DFT results

## TeO(OH)⁻(g) → TeO⁻(g) + OH(g)
ωB97M-V//ωB97X-D3(BJ) results
remark: not checked against measurements
0 K dissociation energy: 2.68 eV

## the gas-phase reaction ZrH3 → ZrH2 + H
a collision-limit estimate on r²SCAN-D4//PBE0-D3(BJ) results
remark: not checked against measurements; a ground state's spin is unsure
log10 of an upper bound on the high-pressure rate constant in s⁻¹ at 200 °C: -16.0
log10 of an upper bound on the high-pressure rate constant in s⁻¹ at 300 °C: -10.4
log10 of an upper bound on the high-pressure rate constant in s⁻¹ at 400 °C: -6.5